rev-vdW-DF2 predicts that a PtSSe (S-Pt-Se from the bottom) on PtS2 bilayer with the top layer displaced halfway from the AbC AcB toward the AbC BaC stacking (atomic planes listed from the bottom, A/B/C for anions, layers strained to share one in-plane unit cell) (remark: not checked against measurements; sensitive to the choice of valence shells) has an energy difference relative to the AbC AcB stacking configuration of 28.46 meV per unit cell and a vertical distance between the nearest atomic planes of adjacent layers of 2.887 angstrom. rev-vdW-DF2 gives SnSSe/PtSe2 heterobilayer (top/bottom) in AbC/BaC stacking, upper layer S-Sn-Se bottom to top (atomic planes listed from the bottom, A/B/C for anions, layers strained to share one in-plane unit cell) (remark: not checked against measurements; sensitive to the choice of valence shells) an energy difference relative to the AbC AcB stacking configuration of -12.00 meV per unit cell and a vertical distance between the nearest atomic planes of adjacent layers of 2.892 angstrom. rev-vdW-DF2 predicts that a two-layer stack of MgBr2 atop SnSe2 in the antiparallel registry lying halfway between AbC AcB and AbC BaC (atomic planes listed from the bottom, A/B/C for anions, layers strained to share one in-plane unit cell) (remark: not checked against measurements; sensitive to the choice of valence shells) has an energy difference relative to the AbC AcB stacking configuration of 12.96 meV per unit cell and a vertical distance between the nearest atomic planes of adjacent layers of 3.332 angstrom. HSE06-D3(BJ) on r2SCAN+rVV10 geometries gives a PtSSe/HfS2 van der Waals bilayer in AbC CbA stacking, upper PtSSe layer with S facing HfS2, Se facing vacuum and Pt in between (atomic planes listed from the bottom, A/B/C for anions, layers strained to share one in-plane unit cell) (remark: not checked against measurements; sensitive to the layer spacing, which this method didn't relax) an energy difference relative to the AbC AcB stacking configuration of 126.23 meV per unit cell. HSE06-D3(BJ) on r2SCAN+rVV10 geometries gives an antiparallel bilayer of MgCl2 on ZrS2 midway between AbC AcB and AbC BaC stacking (sites lettered from the bottom, anions in capitals, strained to a common lattice) (remark: not checked against measurements; sensitive to the layer spacing, which this method didn't relax) an energy difference relative to the AbC AcB stacking configuration of 18.98 meV per unit cell.